DFT results

[r²SCAN+DMFT on the frontier bands at 600 K, paramagnetic] trigonal Cs1 Fe3 Mo2 O11 (P321, no. 150), bands: r2scan, kelvin: 600: paramagnetic DMFT energy gap in a low-energy model of the frontier bands = 3.0 eV, screened local moment along a single axis in paramagnetic frontier-band DMFT = 4.9 μ_B
[r²SCAN+DMFT on the frontier bands at 600 K, paramagnetic] LiTiO2 (C2/m), bands: r2scan, kelvin: 600: paramagnetic DMFT energy gap in a low-energy model of the frontier bands = 0.0 eV, screened local moment along a single axis in paramagnetic frontier-band DMFT = 0.2 μ_B
[PBEsol+DMFT on the frontier bands at 600 K, paramagnetic] orthorhombic Gd2 O5 Ru1 (Pnma, no. 62), bands: pbesol, kelvin: 600: paramagnetic DMFT energy gap in a low-energy model of the frontier bands = 1.7 eV, screened local moment along a single axis in paramagnetic frontier-band DMFT = 2.2 μ_B
[r²SCAN+DMFT on the frontier bands at 600 K, paramagnetic] cubic Al1 Ni2 O4 (Fd-3m, no. 227), bands: r2scan, kelvin: 600: paramagnetic DMFT energy gap in a low-energy model of the frontier bands = 0.0 eV
[r²SCAN+DMFT on the frontier bands at 600 K, paramagnetic] cubic Ba1 O3 V1 (Pm-3m, no. 221), bands: r2scan, kelvin: 600: paramagnetic DMFT energy gap in a low-energy model of the frontier bands = 0.0 eV, screened local moment along a single axis in paramagnetic frontier-band DMFT = 0.3 μ_B
[r²SCAN+DMFT on the frontier bands at 600 K, paramagnetic] rhombohedral Li1 O3 Tc1 (R3c, no. 161), bands: r2scan, kelvin: 600: paramagnetic DMFT energy gap in a low-energy model of the frontier bands = 0.0 eV, screened local moment along a single axis in paramagnetic frontier-band DMFT = 0.9 μ_B
[r²SCAN+DMFT on the frontier bands at 600 K, paramagnetic] rhombohedral Li1 Mo1 O3 (R3c, no. 161), bands: r2scan, kelvin: 600: paramagnetic DMFT energy gap in a low-energy model of the frontier bands = 0.0 eV, mass renormalization m*/m_DFT from DMFT on the frontier bands = 1.4, linear specific heat coefficient γ per mole of formula units from dynamical mean-field theory applied to the frontier bands = 4.8 mJ/(mol K²), screened local moment along a single axis in paramagnetic frontier-band DMFT = 0.2 μ_B